{"compound": "Co2WY2", "space_group": "#71", "method": "vdW-DF-cx", "calculated band gap [eV]": 0.00}
{"compound": "Pt2RhFe3", "space_group": "#156", "system": "on the lattice of Ru3RhPt2", "method": "r2SCAN", "calculated band gap [eV]": 0.00}
{"compound": "La6AsP4Bi", "space_group": "#12", "method": "MGGAC", "remark": "doubtful: so small a gap may close between the k-points", "calculated band gap [eV]": 0.07}
{"compound": "In11Ti5", "space_group": "#99", "method": "r2SCAN", "calculated band gap [eV]": 0.00}
{"compound": "NbHf2Si2Ge", "space_group": "#65", "method": "r²SCAN+SOC", "calculated band gap [eV]": 0.00}
{"compound": "TlCaO6I", "space_group": "#149", "method": "PBEsol+D3(BJ)", "calculated band gap [eV]": 1.79}
{"compound": "NiCoSi4", "space_group": "#59", "system": "+1.5% biaxial strain in the (100) plane", "method": "PBEsol", "calculated band gap [eV]": 0.00}
{"compound": "NbBiSr2O6", "space_group": "#12", "method": "PBEsol", "calculated band gap [eV]": 1.89}
{"compound": "PtRh2V3", "space_group": "#123", "method": "r2SCAN", "calculated band gap [eV]": 0.00}
{"compound": "MoW3SSe7", "space_group": "P3m1", "method": "LDA", "calculated band gap [eV]": 0.78}
{"compound": "LiSr2AgP2", "space_group": "P-6m2", "method": "PBEsol", "remark": "doubtful", "calculated band gap [eV]": 0.61}
{"compound": "rock-salt cadmium(II) telluride", "system": "+0.8% uniaxial strain along [001]", "measured": "unstrained CdTe (F-43m): band gap = 1.4 eV (298 K, direct)", "method": "rMS-RPBEl", "calculated band gap [eV]": 0.00}
{"compound": "NiPd2Fe", "space_group": "P4/mmm", "system": "+1% biaxial strain in the (001) plane", "method": "PBEsol", "calculated band gap [eV]": 0.00}
{"compound": "SnNS3", "space_group": "R-3", "system": "-1.2% uniaxial strain along [11-20]", "method": "vdW-DF-cx", "calculated band gap [eV]": 0.00}
{"compound": "Fe8GaP4", "space_group": "I4/m", "method": "PBEsol+DMFT", "calculated band gap [eV]": 0.00}
{"compound": "Pb4Mg3S3Se4", "space_group": "#160", "method": "LDA", "calculated band gap [eV]": 0.33}
{"compound": "AlTi2C MAX phase", "system": "+1.5% biaxial strain in the (10-10) plane", "measured": "unstrained AlTi2C (MAX phase, P63/mmc): band gap = 0 eV (a metal, no gap)", "method": "HSE03", "calculated band gap [eV]": 0.00}
{"compound": "C4Br2F6Te", "space_group": "#15", "system": "at 4.5 GPa", "method": "CAM-B3LYP+SOC", "calculated band gap [eV]": 6.04}
{"compound": "W2MoSe3Te3", "space_group": "#156", "system": "at 1 GPa", "method": "HSE06", "calculated band gap [eV]": 0.00}
{"compound": "SeO2", "space_group": "P212121", "system": "+2.4% shear strain between [100] and [001]", "method": "HSE06+D3", "calculated band gap [eV]": 4.75}
{"compound": "Co3Pt2Si4", "space_group": "#156", "method": "r2SCAN", "calculated band gap [eV]": 0.00}
{"compound": "ZrLaP2", "space_group": "#166", "method": "HSE06", "calculated band gap [eV]": 0.00}
{"compound": "Pd3Sc2Y", "space_group": "#123", "method": "HSE06", "calculated band gap [eV]": 0.00}
{"compound": "Ti8Sr5Ba3O24", "space_group": "#123", "system": "+3% biaxial strain in the (110) plane", "method": "B3LYP", "calculated band gap [eV]": 3.48}